Calculated properties

## Li₂TeI₆, Sb replacing Te (SbTe) in a sheet, 1 of 7 replaced
HSE06 hybrid DFT results
valence band maximum below the vacuum level: 6.54 eV

## TiCu₃O₄ (#8), Zn replacing Cu (ZnCu) (3-fold site), 1 of 9 replaced
WC results
remark: doubtful: the average over energy may be far from the value at the Fermi level itself, and can even change the other way
mean density of states in a window of roughly ±0.4 eV centred on EF: 0.382 states/eV per atom

## Sc₃CuO (#63)
DFT (PBEsol) results
compression modulus: 109 GPa

## Ti₅Co(101̄0) (#194), t_film = 14.1 Å
r2SCAN meta-GGA results
average nearest-neighbor distance: 2.472 Å
slab thickness between the outermost nuclei: 12.83 Å
separation of the closest pair of atoms: 2.362 Å